{"formula": "Mg2Mn3AlSe8", "sg": "#166", "xc": "DFT-PBEsol", "unit cell dimension a [Å]": 7.563, "unit-cell edge length c [Å]": 18.55}
{"formula": "BeCd2Te3", "sg": "#156", "xc": "DFT-PBEsol", "unit cell dimension a [Å]": 4.372, "unit-cell edge length c [Å]": 10.89}
{"formula": "Zr8Nb4CN11", "sg": "#164", "xc": "DFT-r2SCAN", "unit cell dimension a [Å]": 6.422, "unit-cell edge length c [Å]": 7.841}
{"formula": "beta-gallium(II) sulfide", "case": "P atom occupying a S lattice site (P_S), 1 in 16", "xc": "r2SCAN+D3(BJ)", "unit cell dimension a [Å]": 3.599, "unit-cell edge length c [Å]": 15.33, "average of the 3 shortest interatomic distances from the doping site [Å]": 2.286, "ΔV/V (per-atom volumes) [%]": -0.204}
{"formula": "Fe2P-type Pt2Ge", "xc": "DFT-PBE", "unit cell dimension a [Å]": 6.825, "unit-cell edge length c [Å]": 3.529, "mass per unit volume [g/cm3]": 16.20, "mean NN distance [Å]": 2.514, "smallest interatomic separation [Å]": 2.462, "observed": "a = 6.68, c = 3.53 Å (Fe2P type)"}
{"formula": "germanium", "sg": "#63", "xc": "DFT-PBEsol", "unit cell dimension a [Å]": 4.019, "b [Å]": 11.18, "unit-cell edge length c [Å]": 13.23, "mass per unit volume [g/cm3]": 4.871, "mean NN distance [Å]": 2.448, "closest contact distance among atoms other than hydrogen [Å]": 2.446, "observed": "Ge (α, Fd-3m): density 5.32 g/cm³"}
{"formula": "indium monosulfide", "sg": "#160", "xc": "PBE+D3(BJ)", "unit cell dimension a [Å]": 3.877, "unit-cell edge length c [Å]": 24.04, "mass per unit volume [g/cm3]": 4.676, "mean NN distance [Å]": 2.531, "mean interlayer distance [Å]": 8.014, "observed": "InS (Pnnm): density 5.18 g/cm³"}
{"formula": "MoSeTe", "sg": "#186", "case": "P atom occupying a Te lattice site (P_Te), 1 in 8", "xc": "rev-vdW-DF2", "unit cell dimension a [Å]": 3.407, "unit-cell edge length c [Å]": 13.29, "average of the 3 shortest interatomic distances from the doping site [Å]": 2.422, "ΔV/V (per-atom volumes) [%]": -2.052}
{"formula": "Sc3YAl2N6", "sg": "#25", "case": "O atom occupying a N lattice site (O_N) (site 3 of 6), 8.33% O", "xc": "DFT-r2SCAN", "unit cell dimension a [Å]": 3.099, "b [Å]": 4.548, "unit-cell edge length c [Å]": 9.376, "average of the 6 shortest interatomic distances from the doping site [Å]": 2.259, "ΔV/V (per-atom volumes) [%]": -0.386}
{"formula": "titanium carbide", "sg": "#194", "xc": "DFT-PBEsol", "unit cell dimension a [Å]": 3.583, "unit-cell edge length c [Å]": 4.251, "mass per unit volume [g/cm3]": 4.207, "mean NN distance [Å]": 2.069, "smallest interatomic separation [Å]": 2.069, "observed": "a = 3.06 Å (hexagonal martensite, deformation-induced martensite); TiC (face-centred cubic, Fm-3m): density 4.93 g/cm³ (298 K)"}
{"formula": "Zr2Ta3C5", "sg": "#12", "case": "Pb atom occupying a Ta lattice site (Pb_Ta) (site 1 of 2), 11.1% Pb", "xc": "DFT-PBEsol", "unit cell dimension a [Å]": 10.67, "b [Å]": 3.234, "unit-cell edge length c [Å]": 7.915, "average of the 6 shortest interatomic distances from the doping site [Å]": 2.383, "ΔV/V (per-atom volumes) [%]": 2.627}
{"formula": "GaIn2NAs2", "sg": "#119", "xc": "DFT-PBE", "unit cell dimension a [Å]": 4.005, "unit-cell edge length c [Å]": 16.92, "mass per unit volume [g/cm3]": 5.667, "mean NN distance [Å]": 2.375, "smallest interatomic separation [Å]": 2.286}
{"formula": "V2Mn", "sg": "#164", "case": "Fe atom occupying a Mn lattice site (Fe_Mn), 1 in 9", "xc": "DFT-PBE", "unit cell dimension a [Å]": 4.057, "unit-cell edge length c [Å]": 2.587, "average of the 14 shortest interatomic distances from the doping site [Å]": 2.689, "ΔV/V (per-atom volumes) [%]": -0.157}
{"formula": "Ta3WMo3", "sg": "R3m", "xc": "DFT-PBEsol", "unit cell dimension a [Å]": 4.501, "unit-cell edge length c [Å]": 19.45}
{"formula": "Ti3InN4", "sg": "#221", "xc": "DFT-PBEsol", "unit cell dimension a [Å]": 4.337}
{"formula": "Mo4SeTe7", "sg": "#156", "xc": "rev-vdW-DF2", "unit cell dimension a [Å]": 3.505, "unit-cell edge length c [Å]": 27.86}
{"formula": "SnSiO4", "sg": "#31", "xc": "DFT-r2SCAN", "unit cell dimension a [Å]": 2.958, "b [Å]": 9.071, "unit-cell edge length c [Å]": 4.423, "mass per unit volume [g/cm3]": 5.899, "mean NN distance [Å]": 1.856, "smallest interatomic separation [Å]": 1.761}
{"formula": "Cd2SSe", "sg": "#156", "case": "Cl atom occupying a S lattice site (Cl_S), 11.1% Cl", "xc": "DFT-PBEsol", "unit cell dimension a [Å]": 4.245, "unit-cell edge length c [Å]": 6.916, "average of the 4 shortest interatomic distances from the doping site [Å]": 2.795, "ΔV/V (per-atom volumes) [%]": 1.877}
{"formula": "Hf3Zr2C5", "sg": "#166", "case": "P atom occupying a C lattice site (P_C) (next to 6 Zr), 6.67% P", "xc": "DFT-PBE", "unit cell dimension a [Å]": 3.332, "unit-cell edge length c [Å]": 40.86, "average of the 6 shortest interatomic distances from the doping site [Å]": 2.499, "ΔV/V (per-atom volumes) [%]": 2.643}
{"formula": "KNbS3", "sg": "#160", "xc": "DFT-PBE", "unit cell dimension a [Å]": 6.933, "unit-cell edge length c [Å]": 8.727, "mass per unit volume [g/cm3]": 3.129, "mean NN distance [Å]": 2.513, "average distance from K to its 12 nearest neighbors [Å]": 3.499}
{"formula": "Ga2Al4PAs5", "sg": "P3m1", "case": "Si substituting for As (site 5 of 5), 1 in 15", "xc": "DFT (LDA)", "unit cell dimension a [Å]": 3.936, "unit-cell edge length c [Å]": 19.54, "average of the 4 shortest interatomic distances from the doping site [Å]": 2.395, "ΔV/V (per-atom volumes) [%]": -0.008}
{"formula": "NbSiC2", "sg": "#8", "case": "Sb atom occupying a Si lattice site (Sb_Si) (site 2 of 2), under +1.2% of biaxial strain in the (11-20) plane (on the ordered crystal's own axes), 12.5% Sb", "xc": "DFT-PBE", "unit cell dimension a [Å]": 5.642, "b [Å]": 3.236, "unit-cell edge length c [Å]": 11.15, "average of the 4 shortest interatomic distances from the doping site [Å]": 2.126, "ΔV/V (per-atom volumes) [%]": 1.274}
{"formula": "Ge2Sc2SeTe4", "sg": "Cm", "xc": "DFT-r2SCAN", "unit cell dimension a [Å]": 13.22, "b [Å]": 5.830, "unit-cell edge length c [Å]": 9.347, "mass per unit volume [g/cm3]": 5.345, "mean NN distance [Å]": 2.745, "angle β between the conventional lattice vectors a and c [°]": 134.7}
{"formula": "PbCdTe2", "sg": "R-3m", "case": "Sb substituting for Pb, 1 in 7", "xc": "DFT (LDA)", "unit cell dimension a [Å]": 4.356, "unit-cell edge length c [Å]": 21.14, "average of the 6 shortest interatomic distances from the doping site [Å]": 3.079, "ΔV/V (per-atom volumes) [%]": -0.528}